Calculated properties

According to BLYP, Sc2AuIn (P4/mmm) has a density of states within about 0.2 eV of the Fermi energy of 0.862 states/eV per atom.

According to PBEsol+DMFT, Ti6Sn2O (Fm-3m) has a largest paramagnetic-state d-shell local moment at long times of 0.337 μB, a max. d-shell μ_inst of 1.682 μB and a m*/m_band of 1.414.

At the r2SCAN meta-GGA level, monoclinic ZnPbSe2 (Cm, monoclinic) shows a frequency of the lowest Γ-point optical mode (negative values denote imaginary frequencies) of 33.19 cm-1.

According to GGA-PBEsol, trigonal Bi2LuK3O8 (P-3m1, trigonal) has an electron effective mass of 0.36 m0.

According to r2SCAN meta-GGA, Ta2ZrTiN4 (P3m1) has a mass density of 10.85 g/cm3, a mean nearest-neighbor separation of 2.174 Å, a unit-cell edge length a of 3.002 Å, a c-axis length of 10.93 Å and an average Ta-site bond length (6 nearest neighbors) of 2.202 Å.

At the vdW-DF2 level, Mg2SSe (P-4m2) (+2.4% uniaxial strain along [001]) shows a volume of 26.3 Å^3/atom.

At the GGA-PBEsol level, rhombohedral Mg2CaP2O8 (R-3, rhombohedral) shows a K0 of 84 GPa.

According to r2SCAN meta-GGA, orthorhombic Al2GaInP4 (Amm2, orthorhombic) has a mass density of 3.475 g/cm3, a mean nearest-neighbor separation of 2.384 Å, a unit-cell edge length a of 3.945 Å, a lattice constant b of 7.899 Å, a c-axis length of 11.12 Å and an average P-site bond length (4 nearest neighbors) of 2.415 Å.

At the HSE06 hybrid DFT level, rhombohedral In4HgAs4Se (R3m, rhombohedral) shows a theoretical direct band gap of 0.270 eV.

At the GGA-PBEsol level, monoclinic Sr5AsP7 (Cm, monoclinic) (remark: doubtful) shows an electron effective mass of 0.56 m0.

According to HSE06 hybrid DFT, orthorhombic Al2GaInN4 (Amm2, orthorhombic) has a theoretical direct band gap of 2.890 eV.

According to r2SCAN meta-GGA, LaYSeS (R3m) has a density of states within about 0.2 eV of the Fermi energy of 0.417 states/eV per atom, an average Fermi velocity of 4.782 10⁵ m/s, an orientationally averaged unscreened plasma frequency of 3.562 eV, a basal-plane Drude plasma energy ħω_p of 4.028 eV, a Drude plasma energy ħω_p along the c axis of 2.373 eV and a direction-averaged resistivity scaling figure of merit (ρ0λ) of 23.22 10⁻¹⁶ Ω m².